Simulation summary

sodium titanium chromium sulfide Na₂TiCrS₄ (P2/m)
functional: SCAN
remark: doubtful: it includes the strain energy of another functional's geometry
ΔH_f: -1.45 eV atom⁻¹

HfRuAl₂ intermetallic (F4̄3m)
functional: r2SCAN meta-GGA
ΔH_f: -0.56 eV atom⁻¹

platinum nickel germanide PtNi₂Ge₃ (P4/mmm)
functional: RPA@r2SCAN
ΔH_f: 0.01 eV atom⁻¹

ZnCrF6 (R-3)
functional: MS-B86bl
remark: doubtful: it includes the strain energy of another functional's geometry
ΔH_f: -2.20 eV atom⁻¹

WVGe2Si2 (Amm2)
functional: HSE06 hybrid DFT
remark: doubtful: it includes the strain energy of another functional's geometry
ΔH_f: -0.21 eV atom⁻¹

O₈SSeW₂ (Cm)
functional: BLYP
remark: doubtful: it includes the strain energy of another functional's geometry
ΔH_f: -1.37 eV atom⁻¹

calcium bismuth antimonide Ca₂BiSb₂ (Immm)
functional: HSE06 hybrid DFT
ΔH_f: -0.76 eV atom⁻¹

Ga₂Se₂SrTe₂ (Cccm)
functional: GGA-PBEsol
ΔH_f: -0.87 eV atom⁻¹

Sc2HfSe4 (Cmmm)
functional: DFT-LDA
remark: doubtful: it includes the strain energy of another functional's geometry
ΔH_f: -1.64 eV atom⁻¹

lanthanum ruthenium bismuth oxide LaRuBiO₆ (P312)
functional: GGA-PBEsol
ΔH_f: -1.74 eV atom⁻¹

AgBaNaS₄Sn (I4̄)
functional: PET-OMAD-S (machine-learned potential)
ΔH_f: -0.99 eV atom⁻¹

ordered Mg₀.₅Zn₀.₅Te (P3m1)
functional: PET-OMAD-S+D3(BJ) (machine-learned potential)
ΔH_f: -0.51 eV atom⁻¹

Hf2V2N3 (I4/mmm)
functional: r2SCAN meta-GGA
ΔH_f: -1.39 eV atom⁻¹

gold yttrium telluride AuYTe₂ (R3m)
functional: DFT-LDA
ΔH_f: -0.66 eV atom⁻¹

indium gallium aluminum selenide In₂GaAlSe₄ (C2)
functional: GGA-PBEsol
ΔH_f: -0.48 eV atom⁻¹

indium gallium selenide InGaSe₃ (Cc)
functional: PET-OMat-S (machine-learned potential)
ΔH_f: -0.56 eV atom⁻¹

AgCl₆I (Fm3̄m)
functional: r2SCAN meta-GGA
ΔH_f: -0.29 eV atom⁻¹

CuInSn intermetallic (P4₂/mmc)
functional: r2SCAN+D3(BJ)+SOC
ΔH_f: -0.01 eV atom⁻¹

ScPS₄ (scandium thiophosphate) (P1̄)
functional: HSE06+D3(BJ)
ΔH_f: -1.21 eV atom⁻¹

Cu₂In₂SSe₄Zn (Cm)
functional: PET-OMat-S (machine-learned potential)
ΔH_f: -0.50 eV atom⁻¹

Hf2WC3 (P-3m1)
functional: RPA@r2SCAN
ΔH_f: -0.70 eV atom⁻¹

Mo₆RhAg intermetallic (Pm3̄)
functional: r2SCAN meta-GGA
ΔH_f: 0.23 eV atom⁻¹

MgTa₂O₆ (magnesium ditantalate) (C2/m)
functional: HSE06 hybrid DFT
remark: doubtful: it includes the strain energy of another functional's geometry
ΔH_f: -2.89 eV atom⁻¹

InGa5N6 (P31m)
functional: GGA-PBEsol
ΔH_f: -0.47 eV atom⁻¹

ReAlSn intermetallic (I4mm)
functional: RPA@r2SCAN
remark: doubtful: it includes the strain energy of another functional's geometry
ΔH_f: -0.09 eV atom⁻¹

barium indium iron fluoride BaInFeF₆ (P3m1)
functional: r2SCAN meta-GGA
ΔH_f: -2.97 eV atom⁻¹

GaO₃Sb (R3m)
functional: MACE-MPA-0 (machine-learned potential)
ΔH_f: -1.64 eV atom⁻¹

AuCu₂S₄Si (I4̄2m)
functional: TM
remark: doubtful: it includes the strain energy of another functional's geometry
ΔH_f: -0.28 eV atom⁻¹

indium gallium aluminum phosphide InGa₂AlP₄ (I4̄)
functional: DFT-LDA
ΔH_f: -0.42 eV atom⁻¹

GeMg₄Sb₈Sn₃ (P1)
functional: AM05
remark: doubtful: it includes the strain energy of another functional's geometry
ΔH_f: -0.07 eV atom⁻¹

CrB-type niobium monoboride
functional: PET-OMAD-S (machine-learned potential)
ΔH_f: -0.84 eV atom⁻¹

AlCdN₃Si (P2₁)
functional: GGA-PBEsol
ΔH_f: -0.94 eV atom⁻¹